1. non-crystalline SiO₂ carrying 4.1 OH per nm² of surface, C atom (in a molecule with no bond to the surface; bonded to N and 3 C; one of 2 alike) of intact adsorbed SiH2(NHtBu)2, adsorbate coverage of 0.69 per nm²: r2SCAN ΔSCF on r2SCAN+rVV10 geometries (remark: not checked against measurements; one small patch, and a learned potential made the glass; the surface is metastable, as it has a lower form) core-level C 1s binding-energy shift (relative to C bonded to N and 3 C in gaseous SiH2(NHtBu)2) -0.33 eV, initial-state part of the C 1s shift (relative to C bonded to N and 3 C in gaseous SiH2(NHtBu)2) 0.33 eV, final-state (screening) part of the C 1s shift (relative to C bonded to N and 3 C in gaseous SiH2(NHtBu)2) -0.66 eV